compound & case & theory & remark & vertical CTL from q = -2 to q = -3 with respect to the InAs VBM [eV] & E$_{rel}$ (q: -2 → -3, after the vertical transition) [eV] & vertical CTL from q = -3 to q = -2 with respect to the InAs VBM [eV] & E$_{rel}$ (q: -3 → -2, after the vertical transition) [eV] & 1D configuration coordinate offset ΔQ, charge states -2/-3 [amu^½ Å] \\
\hline
vacant arsenic site near the boundary between the Al$_{2}$O$_{3}$ overlayer and indium-terminated InAs(001) & InAs side of interface 1 (upper cation-terminated (001) face, against Al$_{2}$O$_{3}$), 2.0 Å deep, coordinated by 4 In & hybrid DFT (HSE06) & one site in one model; one charge is only metastable; includes a wider rearrangement of the stack; not converged with the cell's size; this method missed its lab check & 1.23 & 0.10 & 0.92 & 0.21 & 5.7 \\